At the Stillinger-Weber (force field) level, orthorhombic Cd3SSeTe in #44 shows a shear modulus (VRH average) of 27.72 GPa, an E_Hill of 70.26 GPa, a Voigt-Reuss-Hill Poisson ratio ν_VRH of 0.267, a polycrystalline P-wave velocity of 3.961 km/s, a transverse elastic wave velocity in the polycrystal of 2.232 km/s and a Debye characteristic temperature from elastic data of 241.6 K.

According to PET-OMat-S (machine-learned potential), tetragonal Nb2WZn in #123 has a shear modulus (VRH average) of 68.71 GPa, an E_Hill of 181.9 GPa, a single-crystal elastic constant C11 of 277.6 GPa, a single-crystal elastic constant C12 of 141.4 GPa, a single-crystal elastic constant C13 of 124.0 GPa and a single-crystal elastic constant C33 of 224.3 GPa.

According to PET-OMAD-S (machine-learned potential), monoclinic KNaAg2C4N4 in #10 has a shear modulus (VRH average) of 7.62 GPa, an E_Hill of 19.90 GPa, a maximum zone-centre phonon frequency ω_max of the modelled cell of 2182 1/cm, a formation energy referenced to the R-3m phases of NaAgC2N2 and KAgC2N2 of 7.039 meV per atom, a Voigt-Reuss-Hill Poisson ratio ν_VRH of 0.306 and a polycrystalline P-wave velocity of 3.224 km/s.

At the EAM (force field) level, hexagonal TiCuAl in #194 (remark: doubtful: it relaxed to a cell whose proportions differ from the given one's by over 8%) shows a shear modulus (VRH average) of 18.46 GPa, an E_Hill of 49.96 GPa, a single-crystal elastic constant C11 of 76.14 GPa, a single-crystal elastic constant C12 of 47.23 GPa, a single-crystal elastic constant C13 of 27.87 GPa and a single-crystal elastic constant C33 of 166.6 GPa.

According to PET-OMAD-S (machine-learned potential), NaCu3S2 in P-3m1 has a shear modulus (VRH average) of 10.12 GPa, an E_Hill of 26.54 GPa, a single-crystal elastic constant C11 of 48.22 GPa, a single-crystal elastic constant C12 of 27.35 GPa, a single-crystal elastic constant C13 of 16.64 GPa and a single-crystal elastic constant C33 of 20.98 GPa.

According to PBEsol, tetragonal BaTiN2 in #129 has a shear modulus (VRH average) of 49.41 GPa, an E_Hill of 129.6 GPa, a Voigt-Reuss-Hill Poisson ratio ν_VRH of 0.311, a polycrystalline P-wave velocity of 5.638 km/s and a transverse elastic wave velocity in the polycrystal of 2.953 km/s.

At the SevenNet-l3i5+D3(BJ) (machine-learned potential) level, ZnHgSn2O6 in R3 shows a shear modulus (VRH average) of 67.88 GPa, an E_Hill of 178.7 GPa, a single-crystal elastic constant C11 of 283.1 GPa, a single-crystal elastic constant C12 of 137.4 GPa, a single-crystal elastic constant C13 of 109.0 GPa and a single-crystal elastic constant C33 of 208.2 GPa.

At the SevenNet-0 (machine-learned potential) level, Sr3Y4O9 in R3 shows a shear modulus (VRH average) of 43.75 GPa, an E_Hill of 115.3 GPa, a single-crystal elastic constant C11 of 179.8 GPa, a single-crystal elastic constant C12 of 87.72 GPa, a single-crystal elastic constant C13 of 55.40 GPa and a single-crystal elastic constant C33 of 195.7 GPa.

At the PET-OMat-S (machine-learned potential) level, Ta2Ge3 in I4/mmm shows a shear modulus (VRH average) of 65.08 GPa, an E_Hill of 169.5 GPa, a single-crystal elastic constant C11 of 191.7 GPa, a single-crystal elastic constant C12 of 104.8 GPa, a single-crystal elastic constant C13 of 112.8 GPa and a single-crystal elastic constant C33 of 255.2 GPa.

According to MACE-MPA-0 (machine-learned potential), rhombohedral LaNiCuGa in #160 has a shear modulus (VRH average) of 28.53 GPa, an E_Hill of 75.72 GPa, a single-crystal elastic constant C11 of 128.5 GPa, a single-crystal elastic constant C12 of 60.65 GPa, a single-crystal elastic constant C13 of 47.21 GPa and a single-crystal elastic constant C33 of 99.33 GPa.

According to PET-OMat-S+D3(BJ) (machine-learned potential), trigonal SrCa2N2 in #164 has a shear modulus (VRH average) of 32.89 GPa, an E_Hill of 85.06 GPa, a single-crystal elastic constant C11 of 127.1 GPa, a single-crystal elastic constant C12 of 51.17 GPa, a single-crystal elastic constant C13 of 50.99 GPa and a single-crystal elastic constant C33 of 76.49 GPa.

At the PET-OMat-S (machine-learned potential) level, tetragonal NbNiGe in #129 shows a shear modulus (VRH average) of 84.08 GPa, an E_Hill of 218.8 GPa, a single-crystal elastic constant C11 of 261.7 GPa, a single-crystal elastic constant C12 of 144.5 GPa, a single-crystal elastic constant C13 of 134.7 GPa and a single-crystal elastic constant C33 of 298.9 GPa.